r2SCAN gives AgRuTeO6 (No. 163) a mean spins with what they induce (Ru) of 2.79 μB. r2SCAN predicts that Hf2ZrMn (Cmcm) (remark: With all its spins parallel, the crystal lies 21 meV per spin above this order in r2SCAN, which is far less than in the model. So its spins don't follow the model, and none of these values can be relied on) has a mean spins with what they induce (Mn) of 2.78 μB.